Calculated properties

Formula	Symmetry	System	Method	Remark	Result
ordered Sr3Sn0.5Ge0.5O	No. 123	-	r2SCAN	doubtful: it includes the strain energy of another functional's geometry	ΔE_f -1.65 eV per atom
ordered ZnS0.6Se0.4	No. 160	(11-20) face, slab thickness = 3.9 Å	PBEsol	-	CBM depth below vacuum 3.20 eV
Ni3Sn	No. 59	neutral nickel-site vacancy (site 2 of 2), Sn-rich case, periodic cell with 32 atoms	r2SCAN	doubtful: it includes the strain energy of another functional's geometry	formation energy E_f 0.41 eV
ordered Ge1.5Si1.5N4	No. 174	neutral silicon antisite on the germanium site, vs. pure elements, 28 atoms/cell	PBE	-	formation energy E_f -2.44 eV
Au	-	film, in (001) orientation,, ca. 10 Å thick, outermost gold exchanged for copper	LDA	-	average DOS within approximately ±0.2 eV of the Fermi level 0.302 states/eV per atom
Cd2AsI	No. 160	-	PET-OMat-S (machine-learned potential)	without LO-TO splitting	highest Γ-point phonon frequency 201 cm⁻¹
SnPbSi2	No. 156	-	LAK	-	SnSi3–SnPb3 mixing energy (P3m1 endmembers as reference) 201.2 meV per atom
Mg6ZnO7	R-3m	N substituting for O (site 2 of 4), 4.76% N	PBEsol	-	theoretical widest DOS gap near the Fermi level E_F 2.787 eV; theoretical electronic gap between occupied and empty levels 0.000 eV